| formula | space group | case | functional | remark | result |
|---|---|---|---|---|---|
| the gas-phase dissociative electron attachment e⁻ + CF2ClBr → CF2Cl + Br⁻ | - | - | ωB97M-V//ωB97X-D3(BJ) | not checked against measurements | Eth (thermochemical, 0 K) -0.49 eV |
| SiC | P6_3mc, no. 186 | V substituting for Si at the (0001) triple Shockley-type stacking fault, (5,3) in Zhdanov notation,, charge state +1 in 4H, measured from its bulk cubic site on whichever side of the polar fault is lower in energy, Zhdanov numbers listed towards the Si-terminated face | HSE06 on r²SCAN geometries (VASP) | not checked against measurements; uncertain by about 0.01 eV from the potential step across the fault | relative energy of the site in a cubic-stacked layer 0.9 Å from the fault centre towards the anion-terminated face 0.135 eV; E_site at d = 1.6 Å from the fault center (cation-face side, hexagonal layer) 0.174 eV; relative energy of the site in a cubic-stacked layer 3.5 Å from the fault centre towards the anion-terminated face 0.071 eV |
| cyclo[C(CH2CH3)(SiH2)CHCHCHCH] adsorbate on the Ru/Si-terminated (110) facet of RuSi (CsCl type) | - | - | r²SCAN+rVV10//rev-vdW-DF2 | the same calculation in rev-vdW-DF2 missed its lab check | ΔE_form with CH4, SiH4 and H2 gases as the energy reference 5.69 eV |
| the Σ19 (116)[1-10] symmetric tilt grain boundary in CsCl-type RhAl | - | - | PBEsol | not checked against measurements | grain boundary energy 1.302 J m-2 |
| one Cd atom on free-standing pristine monolayer 1T-ZrS2 | - | - | HSE06+rVV10 on r²SCAN+rVV10 geometries | not checked against measurements; may not be converged; assumes that the spin changes freely | penetration barrier through the sheet from the landing site 4.04 eV |
| OH-terminated amorphous Al2O3 (7.2 OH nm⁻²) | - | reaction O-H* + SiPh(OMe)3 → O-SiPh(OMe)2* + MeOH (SiPh(OMe)3 = trimethoxy(phenyl)silane), surface cell area 2.22 nm², p = 10 Pa | transition-state theory on optB88-vdW//r²SCAN+rVV10 | r2SCAN+rVV10 missed its lab check on sticking probabilities; a higher saddle may lie on the way; a lower path may exist; an unconfirmed saddle; one patch of a glass that a learned potential made; the saddle may be that of another motion; the slab has a lower form; with estimated vibrations | log10 of the site-normalized net reaction rate in s⁻¹ at 150 °C, with competing channels neglected 4.3; log10 of the site-normalized net reaction rate in s⁻¹ at 250 °C, with competing channels neglected 4.2; log10 of the site-normalized net reaction rate in s⁻¹ at 350 °C, with competing channels neglected 4.2; log10 of the site-normalized net reaction rate in s⁻¹ at 450 °C, with competing channels neglected 4.1 |
| α-cristobalite SiO2(101) slab with single (Q3) silanols at a coverage of 4.9 nm⁻² | - | N atom (in C7H12NOZr; bonded to 2 C and Zr) of the adsorbed product of the step O-Zr(C5H5)(NMe2)2* + H2O → O-Zr(C5H5)(NMe2)(OH)* + HNMe2 (earlier: ZrCp(NMe2)3 binds at O-H and loses NMe2 as HNMe2), adsorbate coverage of 0.61 per nm² | HSE06 ΔSCF on r²SCAN+rVV10 geometries | its lab check passed, but had no case like this; the product may have lower forms | nitrogen 1s ionisation energy referred to the adsorbate-free surface's vacuum level after calibration against a single measured line 403.47 eV |
| gas-phase reaction Si(NEtMe)4 + HF → SiF(NEtMe)3 + HNEtMe | - | - | r²SCAN-D4//PBE0-D3(BJ) | not checked against measurements; the barrier from the reactants' complex may be much higher | apparent enthalpy barrier of the single step at 298 K, relative to infinitely separated reactants 24.6 kJ mol⁻¹ |